Simulation summary

PBEsol run on TaTi3Co12 (Immm, no. 71) finished: ΔH_f = -0.20 eV atom⁻¹
MS0 run on SrB2F8 (C2/m), Zn substituting for B, 1 in 8 (remark: doubtful: it includes the strain energy of another functional's geometry) finished: substitution energy = 6.06 eV
PBEsol run on Hg5ZnS3Se3 (P3m1), P substituting for Se (site 1 of 3), 1 in 9 finished: calculated energy gap between occupied and unoccupied states = 0.000 eV
PBEsol run on ScMn3Ni8 (P3m1), Mo substituting for Mn (next to 3 Mn, 12 Ni and 1 Sc), 1 in 9 (remark: doubtful) finished: substitution energy = 0.22 eV
r2SCAN run on In6AlP5Sb2 (P1, no. 1), Sb-site Ge (site 1 of 2), substituted fraction x = 1/4 finished: lattice constant a = 4.147 angstrom, unit-cell parameter b = 7.347 angstrom, c lattice constant = 12.90 angstrom, mean distance between the dopant and its 4 nearest neighbours = 2.621 angstrom, volume change per atom = -1.596 %
PET-OMat-S (machine-learned potential) run on Mg2Y6C (C2/m, no. 12) finished: atomic volume = 27.4 Å3/atom
PBEsol+DMFT run on Fe3Co2Pd (P4/mmm, no. 123) finished: largest screened d-shell local moment in the paramagnetic phase = 2.501 Bohr magnetons, largest unscreened (instantaneous) d-shell local moment = 2.745 Bohr magnetons
r2SCAN run on Al4ZrTiO10 (Amm2, no. 38), neutral Al vacancy (site 1 of 2), periodic cell with 48 atoms finished: calculated energy gap between occupied and unoccupied states = 1.087 eV